Crystal, Case, Functional, Smallest Cl-Sn-O angle [degrees], Largest Cl-Sn-O angle [degrees], O-Sn-O angle [degrees]
gaseous SnCl3(OAc)⁻, "doublet, anion of: (acetato)trichlorotin", ωB97X-D3(BJ), 85, 147, 54